Computed values

With r2SCAN meta-GGA, we obtain for the 197Au Mössbauer effect in Hf3Pd2AuAl3 intermetallic in P-62m a nuclear quadrupole splitting of Au of -1.07 mm/s, a Vzz(Au) of -10.1 ×10²¹ V/m² and an asymmetry parameter of the electric field gradient at Au of 0.00.
With r2SCAN meta-GGA, we obtain for the 197Au Mössbauer effect in zirconium gold oxide Zr2AuO in Cmcm a nuclear quadrupole splitting of Au of 3.44 mm/s, a Vzz(Au) of 32.2 ×10²¹ V/m² and an asymmetry parameter of the electric field gradient at Au of 0.19.
With r2SCAN+rVV10, we obtain for the 193Ir Mössbauer effect in IrCs2Br2F4 in I4/mmm a nuclear quadrupole splitting of Ir of -6.57 mm/s, a Vzz(Ir) of -42.6 ×10²¹ V/m² and an asymmetry parameter of the electric field gradient at Ir of 0.00.
Calculations on the 197Au Mössbauer effect in Mg5Au4Zn4 intermetallic in I4/m with r2SCAN meta-GGA yield a nuclear quadrupole splitting of Au of 1.13 mm/s, a Vzz(Au) of 10.4 ×10²¹ V/m² and an asymmetry parameter of the electric field gradient at Au of 0.42.
Calculations on the 197Au Mössbauer effect in Ca4IrAu intermetallic in C2/c with r2SCAN meta-GGA yield a nuclear quadrupole splitting of Au of 1.07 mm/s, a Vzz(Au) of 9.75 ×10²¹ V/m² and an asymmetry parameter of the electric field gradient at Au of 0.49.
With r2SCAN meta-GGA, we obtain for the 193Ir Mössbauer effect in V2Ru5Ir intermetallic in Cm a nuclear quadrupole splitting of Ir of 0.54 mm/s, a Vzz(Ir) of 3.43 ×10²¹ V/m² and an asymmetry parameter of the electric field gradient at Ir of 0.30.
Calculations on the 193Ir Mössbauer spectrum of Ti3NbIr in P-1 with r2SCAN meta-GGA yield a nuclear quadrupole splitting of Ir of -1.98 mm/s, a Vzz(Ir) of -12.5 ×10²¹ V/m² and an asymmetry parameter of the electric field gradient at Ir of 0.35.
Calculations on the 193Ir Mössbauer spectrum of ZrIrGa4 in Cmcm with r2SCAN meta-GGA yield a nuclear quadrupole splitting of Ir of 2.28 mm/s, a Vzz(Ir) of 14.7 ×10²¹ V/m² and an asymmetry parameter of the electric field gradient at Ir of 0.13.